Simulation summary

r²SCAN+rVV10 gives SrCd2ZnSe4 (space group I-4, no. 82) a G of 8 GPa and an E-modulus of 22 GPa.
DFT-PBEsol gives Mn2Co3Si (space group P63/mmc, no. 194) a G of 120 GPa and an E-modulus of 300 GPa.
r²SCAN+U predicts that Mg5O2(AsO4)2 (space group P-1, no. 2) has a G of 44 GPa and an E-modulus of 107 GPa.
DFT-r2SCAN predicts that La3Sn4 (space group Cmcm, no. 63) has a G of 33 GPa and an E-modulus of 83 GPa.
DFT-r2SCAN gives Mn7F16 (space group R-3) a G of 25 GPa and an E-modulus of 66 GPa.
DFT-r2SCAN predicts that MnFe3Si4 (space group R3, no. 146) has a G of 115 GPa and an E-modulus of 292 GPa.
DFT-r2SCAN predicts that BaAuGa (space group P213, no. 198) has a G of 17 GPa and an E-modulus of 47 GPa.
DFT-r2SCAN predicts that 2H delafossite silver cobaltite has a G of 59 GPa and an E-modulus of 159 GPa.
DFT-r2SCAN predicts that NaHo4S5 (space group Immm, no. 71) has a G of 53 GPa and an E-modulus of 132 GPa.
r²SCAN+U+rVV10 gives SrMnCl4 (space group I41/a) a G of 10 GPa and an E-modulus of 28 GPa.
r²SCAN+rVV10 gives MgIr2 (space group P63/mmc) a G of 66 GPa and an E-modulus of 181 GPa.
DFT-r2SCAN predicts that β-moly disilicide has a G of 165 GPa and an E-modulus of 397 GPa. Experiment gives MoSi2 (I4/mmm) a Young's modulus of 405 GPa (ceramic, approximately 5% porosity). Experiment gives MoSi2 (tetragonal, I4/mmm) a shear modulus of 166.5 GPa (about 96% dense, 6.041 g/cc).